Task: estimate the r2SCAN+rVV10 result for 2-atom Pd cluster on CH$_3$-covered Si(111) with full coverage of one CH$_3$ on each top-layer Si atom (most stable cluster geometry obtained, surface reaction not included) (remark: this method missed its lab check; an atom lies within the surface; the lowest form lies wholly beneath the top layer; a much lower form may have been missed; rests on an intact structure that is metastable against reacting with the surface; a lower structure may have been missed; the heaped form may be barely stable, or a saddle; the flat form isn't level).
Answer: binding energy per atom relative to free atoms (positive = bound) 3.61 eV

Task: estimate the r2SCAN+rVV10//rev-vdW-DF2 result for the reaction Si2H6* → 2 SiH3* on Si-terminated Mo3Si(110) precovered with 3.7 PF3 per nm² (1.35 nm² cell) (remark: the same calculation in rev-vdW-DF2 missed its lab check on clean surfaces' barriers; the layer rearranges into a higher form than its reference, and a lower one may exist; the saddle is mainly another motion than the bond's breaking).
Answer: transition-state energy relative to the adsorbed reactant 0.15 eV, reverse E$_a$ relative to isolated adsorbed products 0.74 eV and transition-state energy referenced to the vapor-phase reactant -0.90 eV

Task: estimate the r2SCAN-D4/SMD//B3LYP-D4 result for the HF-promoted hydrolytic cleavage of the B–F bond in the [BF$_3$-F]⁻ anion in water (microsolvated by 3 additional H2O, c(etchant) = 1 mol/L, direct path without an adduct) (remark: this method missed its lab check; the change with temperature is unreliable).
Answer: per-bond log10 TST rate (rate in s⁻¹) for 1 M etchant at T = 80 °C -8.2

Task: estimate the optB88-vdW//rev-vdW-DF2 result for Ni(tmeda)Cl2 adsorbed on Al/Ni-terminated NiAl(110) precovered with 7.3 CH3 per nm² (1.64 nm² cell, tmeda: tetramethylethylenediamine) (remark: the same calculation in rev-vdW-DF2 missed its lab check on clean surfaces).
Answer: binding energy to the surface (negative if bound) -1.29 eV and ΔΔE_ads vs. clean surface (positive = weaker binding) 0.47 eV

Q: What does DFT (PBEsol) give for Y/V co-substituted Pca2₁ Hf$_{0.5}$Zr$_{0.5}$O$_2$ (Y on 9.38% of cation sites, V on 9.38% of cation sites) (cell and ions relaxed to zero stress, single Hf$_{13}$Zr$_{13}$Y$_3$V$_3$O$_{64}$ SQS cell, single-domain state, 1 along the long axis, 3 along P measured from the fluorite phase) (remark: not checked against measurements; the polar phase is strongly distorted; uncertain, as one strain is very soft; functionals disagree widely)?
A: The piezoelectric strain coefficient d$_{33}$ is -14.4 pm/V.

Task: estimate the hybrid DFT (HSE06) result for a scandium–vacancy defect pair (Sc$_\text{Mg}$–V$_\text{O}$) in magnesium oxide (MgO) (space group Fm$\bar{3}$m, #225) (charge 0, spin 1/2, about C2v symmetry, nucleus: O with 5 Mg at 2.07 to 2.11 Å and 1 Sc at 2.25 Å, 2.25 Å from the atom with the most spin).
Answer: a$_{iso}$(¹⁷O) 0.51 MHz, A$_{dip}$(¹⁷O) (A∥ = A$_{iso}$ + 2A_dip) -1.79 MHz, ¹⁷O NQCC -0.33 MHz, EFG asymmetry (V$_{xx}$ − V$_{yy}$)/V$_{zz}$ 0.07, N↑ − N↓ in the atom's Voronoi cell 0.019 electrons and integrated p spin density inside the atomic PAW sphere 0.004 electrons

Task: estimate the HSE06 on r2SCAN geometries result for a Ga atom (bonded to 4 O at 1.81 to 1.90 Å) (the lower in coupling of 2 such) in amorphous Ga-Zn oxide (Ga:Zn = 2:1) (defect-free, quenched sample 4) (remark: such values missed their lab check; a learned potential made the glass).
Answer: C_Q(⁷¹Ga) -15.8 MHz

Q: What does rev-vdW-DF2 give for a bilayer of WSiGeN4 (N-Si-N-W-N-Ge-N from the bottom) on WSi2N4 in AbBcBbA CbBaBbC stacking (anion positions in capital letters, lowest plane first, strained to remove the lattice mismatch) (remark: not checked against measurements)?
A: The E$_v$ vs. top-surface vacuum level is -5.791 eV and the conduction band minimum relative to the top vacuum level is -3.954 eV.

Q: What does optB88-vdW on rev-vdW-DF2 geometries give for an ordered monolayer of the phosphonic acid C18H39O3P (R-PO(OH)2 → RPO3H* + H*, R = octadecyl, H* on a surface anion) on bare AlN(10-10) (2.59 molecules per nm², 2 per cell) (remark: not checked against measurements; protons moved, so the layer isn't quite the equation's product)?
A: The average reaction energy per adsorbate (uncoated surface and gas as reference, negative = favourable) is -8.58 eV.

Task: estimate the r2SCAN + transition-state theory result for an O vacancy in amorphous In-Zn oxide (In:Zn = 1:3) (remark: a learned potential made the glass; not checked against measurements).
Answer: inter-sample standard deviation of the diffusivity activation energy, charge state +2, between 100 and 400 °C 0.18 eV

Task: estimate the hybrid DFT (HSE06) result for a gold dopant on a zinc site (Au$_\text{Zn}$) in zinc-blende ZnS (most stable geometry for each charge state) (remark: the spin is unsure; not checked against measurements).
Answer: lowest principal value of the defect elastic dipole, q = +1, Fermi energy at the valence-band maximum (expansion positive) 1.4 eV, intermediate principal component of the defect elastic dipole in charge state +1, Fermi energy at the valence-band maximum, positive for a defect that expands the host 1.9 eV and maximum eigenvalue of the elastic dipole tensor P$_{ij}$ for q = +1 and E$_F$ = E$_{VBM}$ (positive = expansive) 7.2 eV

Task: estimate the ωB97M-V/SMD//B3LYP-D4 result for HF-induced Hf–N bond rupture in the oxidized hafnium nitride surface model HfF$_3$-NHHf(OH)$_3$ under aqueous conditions (extra explicit waters: 3, etchant: 1 M, path: new group binds to the metal first) (remark: this method missed its lab check; includes the metal's uptake of water; the metal may hold too few waters; forms with a further bridge, which can be much lower, were left out).
Answer: Gibbs free energy of the reactant complex relative to the separated reactants at 25 °C -178.2 kJ/mol, first transition-state free energy referenced to the reactants at infinite separation (hafnium–fluorine bond formation, 25 °C) -147.6 kJ/mol, Gibbs free energy of the intermediate (bond intact, new non-water ligand on the metal) relative to the separated reactants at 25 °C -241.7 kJ/mol, free energy of the second transition state (Hf–N bond breaking) relative to the isolated reactants at 25 °C -171.7 kJ/mol and Gibbs free energy of the product complex relative to the separated reactants at 25 °C -279.6 kJ/mol

Q: What does r2SCAN with half a core hole give for an O atom (neighbours In at 2.02 Å (which has 5 O), In at 2.10 Å (6 O), In at 2.13 Å (6 O)) in amorphous In-Zn mixed oxide with a molar In-to-Zn ratio of 2:1 (defect-free, melt-quenched sample 7, broadened by 1 eV, energy scale aligned to the experimental peak of ZnO) (remark: not checked against measurements; a learned potential made the glass)?
A: The O K-edge XAS peak cross-section (1st of 3 peaks) is 1.05 Mb, the σ$_{peak}$ (O K-edge, 2nd of 3 peaks) is 0.92 Mb and the O K-edge XAS peak height (absolute cross section, 3rd of 3 peaks) is 0.48 Mb.

Q: What does DFT (r2SCAN) give for an O atom (bonded to 1 In and 3 Zn; 2.40 Å from the defect) at interstitial H (charge -1; as H on metal; nearest metals Zn at 1.6 Å, Zn at 1.8 Å, Zn at 2.2 Å, Zn at 3.3 Å and Zn at 3.3 Å) in amorphous In-Zn mixed oxide with a molar In-to-Zn ratio of 1:5 (remark: such values missed their lab check; a learned potential made the glass; usually not the lowest form at this charge; includes a lasting rearrangement of the glass)?
A: The nuclear quadrupole coupling constant C_Q of ¹⁷O is 2.39 MHz and the electric-field-gradient (EFG) asymmetry η is 0.70.

Task: estimate the HSE06 on r2SCAN+rVV10 geometries result for antipolar orthorhombic Pbca Hf$_{0.5}$Zr$_{0.5}$O$_2$ with a tin cation fraction of 6.25% (polar-phase (001) in-plane lattice, ε$_∥$ = 0%, this phase in its lowest-energy epitaxial orientation, single quasirandom Hf$_{15}$Zr$_{15}$Sn$_2$O$_{64}$ supercell) (remark: not checked against measurements).
Answer: theoretical band gap E$_g$ (counting any defect levels) 5.5 eV

Q: What does r2SCAN+rVV10 give for a rearranged form of amorphous HfO2 with F, after adsorbing 5.0 HF per nm² (1.20 nm² cell) (remark: a rebuilt layer, which a real surface needn't reach; one patch of a glass that a learned potential made)?
A: The back-bond scission count per cell is 8.